[optB88-vdW//rev-vdW-DF2] the reaction Hf(CH3O)(MeCp)2N* → Hf(CH3O)(MeCp)2* + N* on Hf/N-terminated HfN(100) (remark: the same calculation in rev-vdW-DF2 missed its lab check): reaction barrier measured from the adsorbed reactant = 2.73 eV
[ωB97X-D3(BJ)] gas-phase formation of TiCl4 and BCl2CH3 from Ti(CH3)Cl3 and BCl3 via ligand exchange: singlet TS entropy relative to isolated reactants (T = 298 K, p = 1 bar) = -183.2 J/(mol K), ZPE contribution to ΔH‡ relative to the separated reactants on the singlet surface = 4.8 kJ/mol
[LAK ΔSCF on r²SCAN geometries] a-In-Ga-O (cation ratio In:Ga = 1:1), O atom (of a hydroxyl; neighbours In at 2.14 Å (which has 5 O), In at 2.19 Å (5 O), In at 2.34 Å (5 O); H at 1.020 Å; 1.02 Å from the defect) at interstitial H (charge -1; as a hydroxyl; nearest metals Ga at 2.5 Å, In at 2.5 Å, In at 2.7 Å, In at 2.7 Å and In at 2.8 Å) (remark: a learned potential made the glass; it may ionize in a larger cell; metals trap two of the electrons, and in HSE06 such forms are almost never as stable as charge +1; includes a lasting rearrangement of the glass; without the cell's charged background, about 0.2 eV higher per unit of positive charge): O 1s BE shift vs. mean O BE of the defect-free film = 1.09 eV
[r2SCAN] Al2Lu (Fd-3m), interstitial N next to a vacancy of Lu (remark: not checked against measurements): defect formation energy relative to the lowest-energy N site at the Al-rich limit where a native defect becomes spontaneous = 0.89 eV, defect formation energy relative to the lowest-energy N site at the Lu-rich limit where a native defect becomes spontaneous = 3.21 eV, defect formation energy relative to the lowest-energy N site, with chemical potentials halfway between their extremes = 2.05 eV
[PBEsol ΔSCF on r²SCAN+rVV10 geometries] amorphous HfO2 with 6.7 OH groups/nm², Cl atom (bonded to Si, and to Hf of the surface) of intact adsorbed Si2Cl6, θ = 0.84 nm⁻² (remark: not checked against measurements; one small patch, and a learned potential made the glass; at best metastable, as a reacted form is lower): Cl 2p3/2 XPS chemical shift referenced to the Cl atom bonded to Si in the free Si2Cl6 molecule = -3.55 eV
[rev-vdW-DF2] IrF6* → IrF5* + F* on Ir-precovered Al/Ir-terminated IrAl(110) (15.6 Ir/nm²), periodic surface cell of 1.02 square nanometres (remark: DFT didn't follow the whole path): length of the breaking Ir-F bond in the transition state = 2.46 angstrom, ν‡ (magnitude of the imaginary frequency, fixed slab) = 82 cm-1, net Bader charge of the adsorbate at the transition state = -1.38 e, ZPE correction to the forward barrier = -0.01 eV
[harmonic transition-state theory on optB88-vdW//rev-vdW-DF2] reaction Rh(CH2CHCHCH2)(Cp)* → Rh(CH2CHCCH2)(Cp)* + H* on Rh(111) precovered with 12.7 H per nm², periodic surface cell of 1.57 square nanometres (remark: the same calculation in rev-vdW-DF2 missed its lab check on clean surfaces' barriers; the barrier may be too high, as the path starts above the reactants' lowest state; may be too fast, as any rise to the separated fragments isn't counted): log₁₀ of the reaction probability per gas-surface collision at 300 °C, without blocking by the layer = -2.0
[LAK ΔSCF on r²SCAN geometries] amorphous InGaZnO_x (In/Ga/Zn molar ratio 2/1/1), Ga atom (neighbours O at 1.82, 1.82 and 1.94 Å; H at 1.63 Å; nearest metal In at 3.10 Å; 1.63 Å from the defect) at an O vacancy holding one H (charge +1; as H on metal; the missing O was bonded to 1 In and 2 Ga; nearest metals Ga at 1.7 Å, Ga at 2.2 Å, In at 2.3 Å, In at 3.0 Å and Zn at 3.4 Å) (remark: not checked against measurements; a learned potential made the glass; without the cell's charged background, about 0.2 eV higher per unit of positive charge): Ga 2p BE shift vs. mean Ga BE of the defect-free film = -0.02 eV
[r²SCAN-D4/SMD//B3LYP-D4] the aqueous oxidation of the Si-Si bond of SiH(OH)-Si on an edge of a ten-atom cage cut from silicon and capped with H, as on a (100) face (a cluster model of silicon) by H2SO5, 3 further explicit waters, etchant at 1 mol/L, its parts already together, a second alternative to the lowest path found, multistep oxidation (remark: this method missed its lab check): maximum Gibbs energy rise from the reactants or any minimum to a later transition state at 25 °C = 73.9 kJ/mol
[rev-vdW-DF2] SiHI2* on Si-terminated CoSi2(111) at a preadsorbed EtCp coverage of 3.4 nm⁻², periodic surface cell of 1.49 square nanometres (remark: the layer has a lower arrangement that the search missed): shortest Si-Co distance (adsorbate Si, surface Co) = 2.23 angstrom, shortest Si-Si bond length at the adsorbate/surface interface = 2.87 angstrom, longest I–Si bond in the adsorbed species = 2.59 angstrom, r(Si–H) within the adsorbate = 1.50 angstrom
[PBEsol on rescaled r²SCAN geometries] Al3Zr (I4/mmm, tetragonal), freestanding (101) thin film (t = 0.44 nm), D023, 9 atomic planes, Al on top and bottom, termination cut 0.49 Å over the next Al layer, 300 K, j ∥ [010] (remark: not checked against measurements; the relaxation wasn't fully converged; functionals differ widely on its moments): conductance per unit width in the ballistic limit = 3.33 G₀/nm, Sharvin conductance per unit area = 0.590 ×10¹⁵ S/m², ballistic conductance per unit area relative to bulk = 1.34, fraction of bulk conductivity at the same constant scattering time = 0.510
[ωB97X-D3(BJ)] gas-phase reaction Hf(N(CH3)2)3Cp + cyclo[CH2SiH2CH2SiH2] → Hf(CH2SiH2CH2SiH2(cyclo[CHCHCHCHCH]))(N(CH3)2)3, second reactant: a molecular model of a carbosilane ring of two Si; surface modeled: a low-k organosilicate: reacting Hf-C bond length in reactant 1 = 2.51 angstrom, Mayer bond order in reactant 1 of the Hf–C bond involved in the reaction = 1.60, Hirshfeld partial charge on the Hf atom of the first reactant = 0.63 e, separation between the Si and C atoms of the second reactant's reacting bond = 1.89 angstrom, second-reactant Mayer bond order for the Si–C bond that undergoes reaction = 1.03, Hirshfeld charge of the reacting Si atom in the second reactant = 0.34 e
[rev-vdW-DF2] bilayer of GaSe-type Ga2SSe (Se-Ga-Ga-S from the bottom) on SnS2 in AbC AccA stacking, stacking written from the bottom layer up, anion sites capitalized, lattice mismatch fully accommodated by strain (remark: not checked against measurements): VBM relative to the vacuum level above = -6.245 eV, vacuum-aligned CBM (top-side vacuum reference) = -5.582 eV
[r²SCAN+rVV10] perovskite cell of 8 SrTiO3 units with 4 of its strontium atoms replaced by barium, one quasi-random cell, (110) film at -2% biaxial strain, space group Ama2, pseudocubic axes a ≤ b (remark: this method missed its lab check; for one orientation of the dopants; the cell is polar, so this may be a frozen ferroelectric's response; r2SCAN+rVV10 missed a lab check of how strain shifts anatase's soft mode; omits the quantum motion that keeps real SrTiO3 non-polar): frequency of the a-polarised soft phonon = 167 cm-1, soft phonon frequency for polarization along b = 167 cm-1, frequency of the soft mode polarized along c = 113 cm-1, relative contribution of the soft mode to the lattice dielectric constant along a = 0.27, fractional soft-mode contribution to ε_ion along b = 0.27, fraction of the c-axis ionic permittivity due to the soft mode = 0.17
[r²SCAN+rVV10] hydroxylated α-cristobalite SiO2(101) (single silanols, 4.9 OH/nm²), loss peak (mostly the O-H stretch of hydrogen-bonded OH bonded to Si; the higher in wavenumber of 2 such) in the infrared difference spectrum (after less before, reacting groups only, field normal to the surface, 20 cm-1 line width) of the step In-O-H* + HfCl4 → In-O-HfCl3* + HCl (earlier: InMe3 binds at O-H and loses Me as CH4, then H2O replaces the grafted group's Me with OH, releasing CH4 (twice)), slab model with a cell area of 1.6 nm² (remark: not checked against measurements; the product may have lower forms): IR intensity loss per cell (equivalent single line of the same peak height) = 300 km/mol
[HSE06 ΔSCF] a-Al2O3/a-InGaZnO4 stack, Al atom (bonded to 5 O at 1.78 to 1.93 Å; 4.7 Å from the defect's centre; 1.1 Å into the amorphous Al2O3 from the interface) at an O vacancy with added N (charge +5; 1.9 Å into the amorphous InGaZnO4 from the interface) in a stack (remark: atoms' shifts narrowly missed their lab check; one small model of the interface; includes a wider rearrangement of the stack; an unsure alignment; atoms move off their sites; the passivant doesn't stay bonded at the defect; the frozen core made Al's shifts 12% off in test molecules): Al 2p binding energy shift relative to the average inside the defect-free amorphous Al2O3 = 0.79 eV
[r2SCAN] amorphous InGaZnO_x (In/Ga/Zn molar ratio 1/2/1), O atom (bonded to 2 Ga and 1 Zn; 3.80 Å from the defect) at an O vacancy (charge +2; the missing O was bonded to 2 Ga and 1 Zn; nearest metals Ga at 1.9 Å, Zn at 2.3 Å, Ga at 2.6 Å, Zn at 3.2 Å and Zn at 3.2 Å) (remark: such values missed their lab check; a learned potential made the glass): NQCC C_Q for ¹⁷O = 4.58 MHz, quadrupole asymmetry parameter η = 0.72
[HSE06 on r²SCAN geometries] a-Ga-Zn-O (cation ratio Ga:Zn = 2:1), Ga atom (with a share of the trapped electrons; neighbours O at 1.89, 1.90 and 1.97 Å; nearest metal Ga at 2.43 Å; 1.75 Å from the defect) at an O vacancy holding one H (charge -1; as H on metal; the missing O was bonded to 3 Ga; nearest metals Ga at 1.2 Å, Ga at 1.8 Å, Ga at 2.8 Å, Ga at 2.9 Å and Zn at 3.5 Å) (remark: such values missed their lab check; a learned potential made the glass; metals trap two of the electrons): C_Q(⁷¹Ga) = -26.8 MHz, quadrupole asymmetry parameter η = 0.73
[r²SCAN+rVV10] one Si atom on free-standing graphene with a divacancy rebuilt as three pentagons and three heptagons (remark: bonds of the sheet break open): ZPE correction to the penetration barrier, from the adsorbed state = 0.00 eV
[r²SCAN+rVV10] slab of Ge(111) whose top-layer atoms are each capped with one F, etch step (*Ge)3GeF + H(g) → (*Ge)2GeHF + *Ge• (H• breaking the Ge-Ge back bond), lateral cell size: 1.25 nm² (remark: a structure isn't fully relaxed; its k-points omit Γ, so the gap may be too wide): slab HOMO energy vs. vacuum before the reaction step = -7.42 eV, slab LUMO energy vs. vacuum before the reaction step = -6.05 eV
[LAK on r²SCAN geometries] amorphous In-Ga-Zn oxide (In:Ga:Zn = 2:1:3), Zn atom (bonded to 4 O; to 5 O without the defect; 2.44 Å from the defect) at an O vacancy (charge 0; the missing O was bonded to 1 Ga and 3 Zn; nearest metals Ga at 1.6 Å, Zn at 1.7 Å, Zn at 1.9 Å, Zn at 2.4 Å and Zn at 3.4 Å) (remark: such values missed their lab check; a learned potential made the glass): ⁶⁷Zn quadrupole coupling C_Q (eQV_zz/h) = -19.5 MHz
[r²SCAN+rVV10//rev-vdW-DF2] MoOF4* on F-precovered Mo(110), 10.7 F nm⁻², periodic surface cell of 1.12 square nanometres (remark: the same calculation in rev-vdW-DF2 missed its lab check on clean surfaces; the layer rearranges into a higher form than its reference, and a lower one may exist; an adsorbed state may be short-lived; the layer has a lower arrangement that the search missed): chemisorption or physisorption energy (negative if bound) = -2.99 eV
[HSE06-D3(BJ)//r²SCAN+rVV10] clean Si(001)-2×1, strained by −1.5% in its plane, neutral Pb atom on Si's site, 2.29 nm² cell (remark: r2SCAN+rVV10 missed its lab check): segregation energy from the ninth to the top atomic layer, negative if favourable = -1.75 eV, energy change on moving the atom from the ninth to the second layer = -0.37 eV, segregation energy from the ninth to the third atomic layer (between the dimer rows), negative if favourable = -0.35 eV, energy of the atom in the third layer under a dimer row relative to the ninth layer = -0.10 eV, energy of the atom in the fourth layer between the dimer rows relative to the ninth layer = -0.31 eV, segregation energy to the 4th atomic layer from the 9th, under a dimer row (negative = energetically favored) = 0.15 eV
[LDA on r²SCAN+rVV10 geometries] a shorted capacitor of polar (Pca21) Hf0.5Zr0.5O2 (001) between N-ended TiN(111) electrodes, 8 cation planes thick, ordered alloy, rock-salt TiN strained to fit the film, abrupt single-domain model, polarization counted from cubic fluorite, with 1 O added for each outermost cation at its top interface, polarized away from the top interface (remark: not checked against measurements; an electrode reconstructed; sensitive to spin): out-of-plane electric field E_z inside the film (negative if antiparallel to P) = 3.2 MV/cm